DFT results

a dielectric-dependent hybrid + spin-orbit coupling run on junction between β-Al0.5In0.25Ga1.25O3 and β-AlGa0.75In0.25O3 on a (001) β-Al0.5In0.25Ga1.25O3 substrate finished: conduction band offset (β-AlGa0.75In0.25O3 relative to β-Al0.5In0.25Ga1.25O3) = 0.336 eV, calculated band gap Eg of β-Al0.5In0.25Ga1.25O3 = 5.11 eV, calculated band gap Eg of β-AlGa0.75In0.25O3 = 5.65 eV